Compound; Symmetry; Case; Method; Bulk modulus [GPa]; measured
HfIrAg; Cmcm; on the lattice of HfIrCu; r²SCAN; 264; -
Cs2CdTiO4; I-4; -; HSE; 46; -
NaCl-type LaS; -; -; MACE-MPA-0 (machine-learned potential); 81; bulk modulus 83 GPa (fcc)
CrPd12Zn3; P4/mmm; -; GGA-PBEsol; 185; -
orthorhombic InOBr; Pmmn; -; PET-OMAD-S+D3(BJ) (machine-learned potential); 42; -
monoclinic In₂AlAs₃; Cm; -; SevenNet-0 (machine-learned potential); 49; -
orthorhombic Mg₃LaPr₂Ag₃; Amm2; -; SevenNet-l3i5 (machine-learned potential); 50; -
triclinic MoFe₃B₄; P1̄; -; MACE-MPA-0 (machine-learned potential); 244; -
CoCuO4; Cmmm; on the lattice of IrCuO4; r²SCAN; 110; -
tetragonal NiZnAs; P4/nmm; -; PET-OMat-S (machine-learned potential); 103; -
hexagonal Ni₇Pt₂; P6̄2m; -; GGA-PBEsol; 230; -
V4ZnC2As; P-6m2; -; r²SCAN; 182; -
monoclinic Ta₂Nb₇; C2/m; -; PET-OMAD-S (machine-learned potential); 153; -
tetragonal CaCrRh₂; P4/mmm; -; r²SCAN; 115; -
RbKS; Pnma; -; r²SCAN; 20; -
tetragonal CoNi₁₂Au₃; P4/mmm; -; GGA-PBEsol; 217; -
tetragonal CaCuBi; P4/nmm; -; PET-OMat-S (machine-learned potential); 44; -
cubic MgTiIrAl; F4̄3m; -; PET-OMat-S (machine-learned potential); 149; -
CdPb4SeTe4; Imm2; -; GGA-PBEsol; 39; -
orthorhombic HfMo₅; Cmmm; on the lattice of VMo5; GGA-PBEsol; 320; -
tetragonal ScPt₂Cd; P4/mmm; -; GGA-PBEsol; 160; -
Li4CuCl5; R3m; -; MACE-MPA-0 (machine-learned potential); 25; -
MgHg2ZnTe4; R3m; -; PET-OMat-S (machine-learned potential); 35; -
hexagonal ScSeF; P6₃mc; -; r²SCAN; 85; -
monoclinic SrPbHgO₂Cl₂; Cm; on the lattice of BaPbHgO2Cl2; MACE-MPA-0 (machine-learned potential); 20; -
cubic NiMg₃; Pm3̄m; -; PET-OMat-S (machine-learned potential); 61; -
tetragonal K₅AgO₂Po; P4/mmm; -; HISS; 23; -
orthorhombic Au₃Cu; Pmmn; -; GGA-PBEsol; 171; -
trigonal Sb₄TeSe₃I₄; P3m1; -; rVV10; 25; -
rhombohedral Zr₅Ga₂C₃; R3̄m; -; PET-MAD-S 1.6 (machine-learned potential); 134; -
rhombohedral V₃RhGaTe₈; R3m; -; SevenNet-0 (machine-learned potential); 24; -
monoclinic Cd₂SnSe₃S; Cc; -; PET-OMAD-S (machine-learned potential); 26; -